DFT results

According to DFT-HSE06, C$_{4}$Si$_{3}$Ti (Pmm2) (+1% biaxial strain in the (001) plane, other dimensions held) has a theoretical VBM–CBM gap of 2.2 eV. According to DFT-HSE06, K2CdSiTe4 (I-42m) (+3.6% shear strain between [110] and [001]) has a theoretical VBM–CBM gap of 1.8 eV. According to DD-RSH-CAM, Al$_{3}$In$_{2}$N$_{5}$ (R3m) (+2% biaxial strain in the (0001) plane, other dimensions held) has a theoretical VBM–CBM gap of 2.4 eV. At the HSE03 level, Au$_{2}$CaMg (P4/mmm) shows a theoretical VBM–CBM gap of 0.0 eV. At the DFT-HSE06 level, rock-salt cadmium(II) oxide shows a theoretical VBM–CBM gap of 0.9 eV. In the lab, CdO (Fm-3m) shows a band gap of 0.84 eV (rocksalt, 300 K, indirect). According to SCAN, Al$_{2}$NiPt (P4/mmm) has a theoretical VBM–CBM gap of 0.0 eV. At the r²SCAN+rVV10 level, Y4RuCo (I422) shows a theoretical VBM–CBM gap of 0.0 eV. According to DFT-HSE06, BaCdGe (P6$_{3}$/mmc) has a theoretical VBM–CBM gap of 0.0 eV. According to DFT-HSE06, C$_{2}$Si$_{3}$ (C2/m) has a theoretical VBM–CBM gap of 0.0 eV. According to DD-PBE0, CuAlTe2 (Pm) (at 1 GPa) has a theoretical VBM–CBM gap of 1.3 eV. Experiment gives CuAlTe2 (I-42d) at ambient pressure a band gap of 2.06 eV (approximate). At the DFT-HSE06 level, AlAsPY (Cc) shows a theoretical VBM–CBM gap of 0.3 eV. According to DFT-PBEsol, AlS$_{2}$Se$_{2}$W (Cmmm) has a theoretical VBM–CBM gap of 0.0 eV. According to DFT-r2SCAN, GaNZr$_{3}$ (Cmcm) has a theoretical VBM–CBM gap of 0.0 eV. At the DFT-HSE06 level, Sn2SSe3 (C2) shows a theoretical VBM–CBM gap of 2.4 eV. At the DFT-HSE06 level, InAl3P2As2 (R3m) (at 4 GPa) shows a theoretical VBM–CBM gap of 1.9 eV. At the DFT-HSE06 level, FeV$_{4}$W$_{3}$ (Im$\bar{3}$m) (+3.6% shear strain between [110] and [001]) shows a theoretical VBM–CBM gap of 0.0 eV. At the DFT-HSE06 level, TiWTaC3 (P3m1) shows a theoretical VBM–CBM gap of 0.0 eV. According to DFT-r2SCAN, Mo$_{3}$TaTi$_{2}$ (P2/m) has a theoretical VBM–CBM gap of 0.0 eV. According to DD-RSH-CAM, SnH$_{4}$ (tin tetrahydride) (C2/c) (at 3 GPa) has a theoretical VBM–CBM gap of 6.0 eV. At the DFT-HSE06 level, Al$_{2}$AsIn$_{4}$N$_{5}$ (P3m1) shows a theoretical VBM–CBM gap of 0.0 eV. At the TASK level, BiLu$_{2}$O$_{8}$Ta (C2) shows a theoretical VBM–CBM gap of 2.3 eV. At the DFT-PBEsol level, AcCuOTe (P4/nmm) shows a theoretical VBM–CBM gap of 1.0 eV. At the DFT-PBEsol level, Ga$_{3}$In$_{2}$P$_{2}$Sb$_{3}$ (R3m) (on the lattice of In2Ga3P2As3) shows a theoretical VBM–CBM gap of 0.0 eV. According to DFT-HSE06, Ba$_{3}$LaO$_{4}$ (C2/m) has a theoretical VBM–CBM gap of 0.0 eV. According to HISS, Cd$_{2}$HgTe$_{4}$Zn (P3m1) (+4.5% shear strain between [0001] and [11-20]) has a theoretical VBM–CBM gap of 1.3 eV. According to HSE12, Cu$_{2}$S$_{2}$SeSnTeZn (Cm) has a theoretical VBM–CBM gap of 1.0 eV. According to DFT-HSE06, AgGeNS (C2/c) has a theoretical VBM–CBM gap of 1.7 eV. According to M06-HF, CdGa2SnO6 (P-3m1) has a theoretical VBM–CBM gap of 8.0 eV. At the DFT (LDA) level, Ge$_{2}$NbO$_{8}$Sc (I$\bar{4}$m2) shows a theoretical VBM–CBM gap of 3.1 eV. At the DFT-HSE06 level, AgCu8 (I4/mmm) (+1.6% biaxial strain in the (001) plane) shows a theoretical VBM–CBM gap of 0.0 eV. At the revPBE0 level, RbKBr2 (#225) shows a theoretical VBM–CBM gap of 5.8 eV. According to GLLB-SC, tetragonal strontium molybdate (+1.5% biaxial strain in the (001) plane) has a theoretical VBM–CBM gap of 6.0 eV.